First-principles data

Within DFT-PBEsol, orthorhombic GaInPAs (space group Pmm2) is found to have a transverse speed of sound in a polycrystal of 2.691 km/s and an elastic Debye temperature of 309.3 K.
Within DFT-PBEsol, cubic yttrium(III) phosphide (space group F4̄3m) is found to have a transverse speed of sound in a polycrystal of 1.395 km/s and an elastic Debye temperature of 152.1 K.